DFT results

According to r2SCAN+rVV10 with HSE06 band edges, O_{Se} in Ba₃P₂Se₈ (space group P2₁/c) (4e site at (0.12, 0.55, 0.15), most favorable growth conditions for the defect) has a formation energy (EF = Eg/2) of 0.39 eV.

At the r2SCAN meta-GGA level, the (010) surface of KCuUS3 (space group Cmcm) (ending in K over 2 S) shows a K surface-atom displacement along the outward normal, referenced to the slab center of -0.41 angstrom.

At the HSE06 hybrid DFT level, Nb_{Ti} in orthorhombic perovskite BaTiO₃ (remark: further charges may be stable; By its imaginary polar vibration the perfect crystal would distort at 0 K, and these numbers are for the undistorted form) shows an ε(+1/0) − Ev of 3.41 eV and an Ec − ε(+1/0) of 0.51 eV.

According to r2SCAN with HSE06 band edges, Hᵢ in orthorhombic LaScO₃ (space group Pnma) has an ε(+1/-1) − Ev of 3.94 eV and an Ec − ε(+1/-1) of 1.90 eV.

According to r2SCAN meta-GGA, a substitutionally disordered alloy of Y₅Ge₂.₂₅In₀.₇₅ (space group P6₃/mcm) has an alloy formation energy relative to the end members of 8.6 meV atom⁻¹, an Ω (regular solution model) of 0.123 eV per shared site, a mass density of 5.49 g/cm³ and a deviation from Vegard's law, (V − V_Vegard)/V_Vegard of 0.2 %.

At the r2SCAN+rVV10 with HSE06 band edges level, Te vacancy in Mg2TeSe (space group I-42d) (remark: further charges may be stable) shows an ε(+2/0) − Ev of 1.71 eV, an Ec − ε(+2/0) of 1.56 eV, an ε(0/-1) − Ev of 3.06 eV and an Ec − ε(0/-1) of 0.21 eV.

At the r2SCAN+rVV10 level, Hg₂TeS (space group P4̄m2) shows a NN Hg–S separation of 2.60 angstrom and a NN Hg–Te separation of 2.79 angstrom.

At the r2SCAN with HSE06 band edges level, N vacancy in GaAl2N3 (space group Cc) (site 4a at 0.37 0.41 0.12, in the growth that favours it most) shows a defect formation energy ΔHD,q (q = +3, EF = EV) of -1.17 eV, a defect formation energy ΔHD,q (q = +2, EF = EV) of -0.63 eV, a defect formation energy ΔHD,q (q = +1, EF = EV) of 0.15 eV, a defect formation energy ΔHD,q (q = 0, EF = EV) of 3.74 eV, a defect formation energy ΔHD,q (q = -1, EF = EV) of 7.82 eV and a defect formation energy ΔHD,q (q = -2, EF = EV) of 12.76 eV.

At the r2SCAN meta-GGA level, a dilute Ta solute on Mo's site in Mo2C (space group Pbcn) shows a ΔH_soln (at solute saturation) of 0.10 eV and a change in volume on solute incorporation of 1.9 Å³ per solute atom.

According to r2SCAN+rVV10, Sr₂RhSi (strontium rhodium silicide) (space group R3m) has a formation enthalpy of -0.57 eV/atom.

At the r2SCAN+rVV10 with HSE06 band edges level, Br_{S} in P₂N₆H₁₀S (space group P2₁/c) (chemical potential limit: equilibrium with host decomposition phases) shows a defect formation energy ΔHD,q (q = +1, EF = EV) of -0.42 eV, a defect formation energy ΔHD,q (q = 0, EF = EV) of 1.86 eV and a defect formation energy ΔHD,q (q = -1, EF = EV) of 4.90 eV.

According to r2SCAN+rVV10 with HSE06 band edges, P_{In} in In₈As₇P (space group F4̄3m) (16e site at (0.13, 0.13, 0.13), most favorable growth conditions for the defect) (remark: further charges may be stable) has a defect formation energy ΔHD,q (q = +2, EF = EV) of 0.60 eV and a defect formation energy ΔHD,q (q = +1, EF = EV) of 1.03 eV.

At the r2SCAN with HSE06 band edges level, Cl_{O} in YBiO₄ (yttrium bismuth oxide) (space group P2/c) (4g (0.24, 0.06, 0.57)) shows an Ec − ε(+1/0) of 0.01 eV.

At the HSE06 hybrid DFT level, the (100) surface plane of Cs₂AgSbCl₆ double perovskite (half a plane of Cs₂Cl₂ termination above AgSbCl₄, from the bulk band edges) shows a conduction band minimum below the vacuum level of 2.29 eV.

According to r2SCAN meta-GGA, the (010) surface plane of intermetallic Y₃Co₂ (space group Pnnm) (Y termination above Co, Y, Y and Co) has a work function of 2.45 eV.

According to r2SCAN meta-GGA, the (0001) surface plane of intermetallic Li₁₃Sn₅ (space group P3̄m1) (Li termination above Li and Sn) has a work function of 2.79 eV.

At the r2SCAN+rVV10 level, the (022̄1) surface plane of RhTe₆Br₃ (space group R3̄c) (2 Te termination above Te) shows a surface formation energy of 0.41 J m-2.

According to r2SCAN meta-GGA, a random alloy of Co2MnGe0.5Sn0.5 (space group Fm-3m) has a mean absolute spin magnetic moment within Co atomic spheres of 1.04 μ_B, a mean absolute spin magnetic moment within Mn atomic spheres of 3.26 μ_B and a mean absolute spin magnetic moment within Sn atomic spheres of 0.05 μ_B.

According to r2SCAN with HSE06 band edges, K_{Ba} in BaNbSbO₆ (space group P3̄1c) (at the allowed chemical potentials that minimize its formation energy) has a defect formation energy ΔHD,q (q = +1, EF = EV) of 1.96 eV, a defect formation energy ΔHD,q (q = 0, EF = EV) of 2.12 eV and a defect formation energy ΔHD,q (q = -1, EF = EV) of 3.09 eV.

According to r2SCAN with HSE06 band edges, La_{Ba} in Ba₂Bi₂O₇ (barium bismuth oxide) (space group Imma) (crystallographic site 4a located at 0, 0, 0) (remark: further charges may be stable; Its formation energy is below zero at every Fermi level, so either the crystal takes up this defect in bulk, or a competing phase that would limit it isn't listed) has an ε(+1/0) − Ev of 1.42 eV and an Ec − ε(+1/0) of 0.01 eV.

According to r2SCAN with HSE06 band edges, BaCuScS3 (space group Cmcm) has a p-type pinning level above the valence band edge of -0.60 eV and an EC − EF at the n-type dopability limit of 0.21 eV.

According to r2SCAN+rVV10 with HSE06 band edges, Scᵢ in Sc₂TeSe₂ (space group Immm) (remark: further charges may be stable) has an ε(+3/+2) − Ev of 1.08 eV, an Ec − ε(+3/+2) of 0.25 eV, an ε(+2/+1) − Ev of 1.27 eV and an Ec − ε(+2/+1) of 0.07 eV.

According to r2SCAN+rVV10 with HSE06 band edges, Va_{O} in PdGeO₄ (space group C2/m) (Wyckoff position 4i (0.11, 0, 0.38)) (remark: further charges may be stable) has an ε(+2/+1) − Ev of 0.59 eV, an Ec − ε(+2/+1) of 2.52 eV, an ε(+1/0) − Ev of 1.92 eV and an Ec − ε(+1/0) of 1.19 eV.

According to HSE06 hybrid DFT, Ge_{Al}-Ge_{Al} in wurtzite AlN (space group P6₃mc) has a binding energy Eb (positive means attraction) for Fermi level at the valence band maximum of -0.57 eV, a binding energy Eb (positive means attraction) for Fermi level in the middle of the gap of -0.57 eV and a binding energy Eb (positive means attraction) for neutral pair from neutral constituents of 1.65 eV.